Simulation summary

According to r2SCAN+rVV10, Cu₉Ni₄Sc₁₁ (space group Cmmm) has a shear modulus of 36 GPa and a Young's modulus of 98 GPa.
According to DFT (r2SCAN), CaRhSr₂ (space group Cmcm) has a shear modulus of 12 GPa and a Young's modulus of 30 GPa.
According to r2SCAN+rVV10, In2Se5 (space group Cc) has a shear modulus of 10 GPa and a Young's modulus of 26 GPa.
According to r2SCAN+U+rVV10, Cr₃O₈P₂ (space group P2₁/c) has a shear modulus of 46 GPa and a Young's modulus of 121 GPa.
According to r2SCAN+rVV10, Hg(C₅H₃N₆)₂·2H₂O (space group P2₁/c) has a shear modulus of 6 GPa and a Young's modulus of 17 GPa.
At the DFT (r2SCAN) level, FNbO₄Zr (space group P222₁) shows a shear modulus of 68 GPa and a Young's modulus of 178 GPa.
At the DFT (r2SCAN) level, Cs2PdAs2 (space group Cmcm) shows a shear modulus of 9 GPa and a Young's modulus of 24 GPa.
At the DFT (r2SCAN) level, GdHg₂ (space group P6/mmm) shows a shear modulus of 30 GPa and a Young's modulus of 78 GPa.
According to r2SCAN+U, F₅FeK₂ (space group Pnma) has a shear modulus of 23 GPa and a Young's modulus of 57 GPa.
According to r2SCAN+U, double perovskite CoNbO₆Sr₂ (space group Fm-3m) has a shear modulus of 117 GPa and a Young's modulus of 290 GPa.
At the DFT (r2SCAN) level, Rh₂SrTa (space group P4/mmm) shows a shear modulus of 44 GPa and a Young's modulus of 116 GPa.
According to DFT (r2SCAN), CuO₇Rb₄Si₂ (space group P-1) has a shear modulus of 17 GPa and a Young's modulus of 44 GPa.
According to DFT (r2SCAN), AuHg₃K (space group Cmcm) has a shear modulus of 5 GPa and a Young's modulus of 15 GPa.
At the DFT (r2SCAN) level, InIrO₄ (space group P2₁/c) shows a shear modulus of 85 GPa and a Young's modulus of 224 GPa.
At the DFT (r2SCAN) level, Ba3HfTa4O15 (space group Pc) shows a shear modulus of 86 GPa and a Young's modulus of 219 GPa.
At the r2SCAN+U+rVV10 level, Cl₆Cs₂Mn (space group Fm-3m) shows a shear modulus of 9 GPa and a Young's modulus of 22 GPa.
At the DFT (r2SCAN) level, CrOs3 (space group P63/mmc) shows a shear modulus of 213 GPa and a Young's modulus of 527 GPa.
According to DFT (r2SCAN), GeScTb (space group I4/mmm) has a shear modulus of 53 GPa and a Young's modulus of 129 GPa.
At the DFT (r2SCAN) level, HfTiIr (space group Imma) shows a shear modulus of 88 GPa and a Young's modulus of 229 GPa.
According to DFT (r2SCAN), Ba₃Lu₂O₆ (space group I4/mmm) has a shear modulus of 42 GPa and a Young's modulus of 111 GPa.
According to DFT (r2SCAN), B₂Ir₂Zn (space group I4/mmm) has a shear modulus of 124 GPa and a Young's modulus of 318 GPa.
According to r2SCAN+U+rVV10, tetragonal spinel Mn₃O₄ has a shear modulus of 49 GPa and a Young's modulus of 131 GPa.
According to r2SCAN+U, CaO₇P₂V (space group P-1) has a shear modulus of 49 GPa and a Young's modulus of 122 GPa.
At the DFT (r2SCAN) level, Li₂S₄SiZn (space group I-4) shows a shear modulus of 24 GPa and a Young's modulus of 61 GPa.
According to DFT (r2SCAN), BNdRe₂Si₂ (space group P4/mmm) has a shear modulus of 108 GPa and a Young's modulus of 271 GPa.
At the DFT (r2SCAN) level, MgHgTe2 (space group I-42d) shows a shear modulus of 14 GPa and a Young's modulus of 36 GPa.
According to DFT (r2SCAN), CoTe₂Y₆ (space group Amm2) has a shear modulus of 34 GPa and a Young's modulus of 84 GPa.
According to DFT (r2SCAN), TaNb2Pd (space group Cmmm) has a shear modulus of 63 GPa and a Young's modulus of 171 GPa.
According to r2SCAN+rVV10, Hf₃OSi (space group Cmcm) has a shear modulus of 103 GPa and a Young's modulus of 260 GPa.
At the DFT (r2SCAN) level, GeRuTi (space group Ima2) shows a shear modulus of 93 GPa.
At the DFT (r2SCAN) level, chalcopyrite AgS₂Tl shows a shear modulus of 13 GPa and a Young's modulus of 36 GPa.
At the r2SCAN+rVV10 level, F₄LiY (space group I4₁/a) shows a shear modulus of 33 GPa and a Young's modulus of 89 GPa. In experiments on it, the shear modulus is 32 GPa and the Young's modulus is 75 GPa.